Calculated properties

Task: estimate the RPBE on r2SCAN geometries result for Be impurity in vanadium nitride (VN) (space group P-6m2, hexagonal) (chemical potentials bounded by the elemental phases or spontaneous vacancy formation, competing compounds not considered) (remark: not checked against measurements; a structure wasn't relaxed in its final electronic state).
Answer: V-rich equilibrium activation enthalpy of interstitial diffusion, with its most stable site as the zero of energy 4.74 eV and N-rich equilibrium activation enthalpy of interstitial diffusion, with its most stable site as the zero of energy 5.36 eV

Task: estimate the DFT-r2SCAN result for Os impurity in tantalum carbide (TaC) (space group Fm-3m, cubic) (chemical potentials bounded by the elemental phases or spontaneous vacancy formation, competing compounds not considered) (remark: not checked against measurements).
Answer: Ta-rich equilibrium activation enthalpy of interstitial diffusion, with its most stable site as the zero of energy 8.35 eV and C-rich equilibrium activation enthalpy of interstitial diffusion, with its most stable site as the zero of energy 8.98 eV

Q: What does optB86b-vdW on r2SCAN geometries give for In impurity in molybdenum phosphide (MoP) (space group P-6m2, hexagonal) (chemical potentials bounded by the elemental phases or spontaneous vacancy formation, competing compounds not considered) (remark: not checked against measurements)?
A: The Mo-rich equilibrium activation enthalpy of interstitial diffusion, with its most stable site as the zero of energy is 7.73 eV and the P-rich equilibrium activation enthalpy of interstitial diffusion, with its most stable site as the zero of energy is 7.06 eV.

Q: What does PBEsol on r2SCAN geometries give for Cd impurity in palladium silicide (Pd2Si) (space group P-62m, hexagonal) (chemical potentials bounded by the elemental phases or spontaneous vacancy formation, competing compounds not considered) (remark: not checked against measurements; this route is in doubt)?
A: The Pd-rich equilibrium activation enthalpy of interstitial diffusion, with its most stable site as the zero of energy is 5.80 eV and the Si-rich equilibrium activation enthalpy of interstitial diffusion, with its most stable site as the zero of energy is 5.02 eV.

Q: What does RPBE on r2SCAN geometries give for Au impurity in trimolybdenum silicide (Mo3Si) (space group Pm-3n, cubic) (chemical potentials bounded by the elemental phases or spontaneous vacancy formation, competing compounds not considered) (remark: not checked against measurements)?
A: The Mo-rich equilibrium activation enthalpy of interstitial diffusion, with its most stable site as the zero of energy is 7.62 eV and the Si-rich equilibrium activation enthalpy of interstitial diffusion, with its most stable site as the zero of energy is 6.40 eV.

Q: What does RPBE on r2SCAN geometries give for Rh impurity in zirconium carbide (ZrC) (space group Fm-3m, cubic) (chemical potentials bounded by the elemental phases or spontaneous vacancy formation, competing compounds not considered) (remark: not checked against measurements)?
A: The Zr-rich equilibrium activation enthalpy of interstitial diffusion, with its most stable site as the zero of energy is 4.21 eV and the C-rich equilibrium activation enthalpy of interstitial diffusion, with its most stable site as the zero of energy is 5.07 eV.

Task: estimate the DFT-r2SCAN result for dissolved Ir in Nb (space group Im-3m) (remark: this method missed its lab check).
Answer: equilibrium Ea for interstitial diffusion, from the ground-state site 3.71 eV

Q: What does RPBE on r2SCAN geometries give for Rh impurity in ditantalum nitride (Ta2N) (space group P-31m, trigonal) (chemical potentials bounded by the elemental phases or spontaneous vacancy formation, competing compounds not considered) (remark: not checked against measurements; a lower, disordered structure isn't counted; this route is in doubt)?
A: The Ta-rich equilibrium activation enthalpy of interstitial diffusion, with its most stable site as the zero of energy is 4.71 eV and the N-rich equilibrium activation enthalpy of interstitial diffusion, with its most stable site as the zero of energy is 5.88 eV.